At the derived from diffusion Monte Carlo on cohesion (with LDA's fixed nodes) and from the RPA on formation and cohesion (on r2SCAN's orbitals) level, alpha-TeO2 [P41212] shows a RPA underbinding in the cohesive energy of 0.04 eV/atom.

At the derived from diffusion Monte Carlo on cohesion (with LDA's fixed nodes) and from the RPA on formation and cohesion (on r2SCAN's orbitals) level, Ba2TeCl2 [Pnma, no. 62] shows a RPA underbinding in the cohesive energy of 0.17 eV/atom.

At the derived from diffusion Monte Carlo on cohesion (with LDA's fixed nodes) and from the RPA on formation and cohesion (on r2SCAN's orbitals) level, anti-K2NiF4-type Ca4P2O shows a RPA underbinding in the cohesive energy of 0.25 eV/atom.

According to derived from diffusion Monte Carlo on cohesion (with LDA's fixed nodes) and from the RPA on formation and cohesion (on r2SCAN's orbitals), SrCa(CO3)2 [Pmc21, no. 26] has a RPA underbinding in the cohesive energy of 0.32 eV/atom.

According to derived from diffusion Monte Carlo on cohesion (with LDA's fixed nodes) and from the RPA on formation and cohesion (on r2SCAN's orbitals), Be2Si2AsP3 [C2, no. 5] has a RPA underbinding in the cohesive energy of 0.10 eV/atom.

According to derived from diffusion Monte Carlo on cohesion (with LDA's fixed nodes) and from the RPA on formation and cohesion (on r2SCAN's orbitals), MgBeSe2 [I-42d] has a RPA underbinding in the cohesive energy of 0.16 eV/atom.

According to derived from diffusion Monte Carlo on cohesion (with LDA's fixed nodes) and from the RPA on formation and cohesion (on r2SCAN's orbitals), zinc-blende MgTe has a RPA underbinding in the cohesive energy of 0.19 eV/atom.

According to derived from diffusion Monte Carlo on cohesion (with LDA's fixed nodes) and from the RPA on formation and cohesion (on r2SCAN's orbitals), Sr2SiS4 [P21/m, no. 11] has a RPA underbinding in the cohesive energy of 0.18 eV/atom.

According to derived from diffusion Monte Carlo on cohesion (with LDA's fixed nodes) and from the RPA on formation and cohesion (on r2SCAN's orbitals), Ba2H3I [P-3m1, no. 164] has a RPA underbinding in the cohesive energy of 0.16 eV/atom.

According to derived from diffusion Monte Carlo on cohesion (with LDA's fixed nodes) and from the RPA on formation and cohesion (on r2SCAN's orbitals), AlAsO3 [R-3] has a RPA underbinding in the cohesive energy of 0.23 eV/atom.

At the derived from diffusion Monte Carlo on cohesion (with LDA's fixed nodes) and from the RPA on formation and cohesion (on r2SCAN's orbitals) level, chalcopyrite-type LiPN2 shows a RPA underbinding in the cohesive energy of 0.21 eV/atom.

According to derived from diffusion Monte Carlo on cohesion (with LDA's fixed nodes) and from the RPA on formation and cohesion (on r2SCAN's orbitals), cubic antiperovskite Ca3SbN has a RPA underbinding in the cohesive energy of 0.21 eV/atom.

According to derived from diffusion Monte Carlo on cohesion (with LDA's fixed nodes) and from the RPA on formation and cohesion (on r2SCAN's orbitals), CaF2 [Fm-3m, no. 225] has a RPA underbinding in the cohesive energy of 0.26 eV/atom.

According to derived from diffusion Monte Carlo on cohesion (with LDA's fixed nodes) and from the RPA on formation and cohesion (on r2SCAN's orbitals), P4N4F8 [P21/c, no. 14] has a RPA underbinding in the cohesive energy of 0.23 eV/atom.

At the derived from diffusion Monte Carlo on cohesion (with LDA's fixed nodes) and from the RPA on formation and cohesion (on r2SCAN's orbitals) level, orthorhombic BeSiN2 [Pna21] shows a RPA underbinding in the cohesive energy of 0.20 eV/atom.

At the derived from diffusion Monte Carlo on cohesion (with LDA's fixed nodes) and from the RPA on formation and cohesion (on r2SCAN's orbitals) level, Ba2HOI [P3m1, no. 156] shows a RPA underbinding in the cohesive energy of 0.15 eV/atom.

At the derived from diffusion Monte Carlo on cohesion (with LDA's fixed nodes) and from the RPA on formation and cohesion (on r2SCAN's orbitals) level, BaMgF4 [Cmcm, no. 63] shows a RPA underbinding in the cohesive energy of 0.20 eV/atom.

According to derived from diffusion Monte Carlo on cohesion (with LDA's fixed nodes) and from the RPA on formation and cohesion (on r2SCAN's orbitals), alpha-AlF3 has a RPA underbinding in the cohesive energy of 0.25 eV/atom.

According to derived from diffusion Monte Carlo on cohesion (with LDA's fixed nodes) and from the RPA on formation and cohesion (on r2SCAN's orbitals), Ca(PF6)2 [P-4m2, no. 115] has a RPA underbinding in the cohesive energy of 0.30 eV/atom.

At the derived from diffusion Monte Carlo on cohesion (with LDA's fixed nodes) and from the RPA on formation and cohesion (on r2SCAN's orbitals) level, C6H14N4 [P21/c] shows a RPA underbinding in the cohesive energy of 0.23 eV/atom.

According to derived from diffusion Monte Carlo on cohesion (with LDA's fixed nodes) and from the RPA on formation and cohesion (on r2SCAN's orbitals), α-B6O has a RPA underbinding in the cohesive energy of 0.38 eV/atom.

According to derived from diffusion Monte Carlo on cohesion (with LDA's fixed nodes) and from the RPA on formation and cohesion (on r2SCAN's orbitals), AlSiP [R3m] has a RPA underbinding in the cohesive energy of 0.15 eV/atom.

According to derived from diffusion Monte Carlo on cohesion (with LDA's fixed nodes) and from the RPA on formation and cohesion (on r2SCAN's orbitals), Li3N [P6/mmm] has a RPA underbinding in the cohesive energy of 0.13 eV/atom.